DFT results

Task: estimate the r2SCAN+rVV10 result for an N atom (in a molecule with no bond to the surface; bonded to C and Mo; one of 2 alike) of intact adsorbed Mo(NtBu)2(NMe2)2 on silylated SiO2 (α-cristobalite, (101) face) with 2.4 –OSi(CH₃)₃ and 2.4 residual OH per nm² (surface concentration Γ = 0.61 nm⁻²) (remark: one of several forms of this termination).
Answer: bond length N-C 1.44 Å, bond length N-Mo 1.76 Å and height above the adsorbate-free surface's top heavy atom 2.9 Å

Q: What does r2SCAN+rVV10 give for an N atom (bonded to C and Mo, and to Mo of the surface; one of 2 alike) of intact adsorbed Mo(NtBu)2(NMe2)2 on bare Mo(110) (coverage 0.65 per nm²) (remark: at best metastable, as a reacted form is lower)?
A: The bond length N-C is 1.48 Å, the bond length N-Mo is 2.07 Å, the bond length N-Mo (to the surface) is 1.97 Å and the height above the adsorbate-free surface's top heavy atom is 2.3 Å.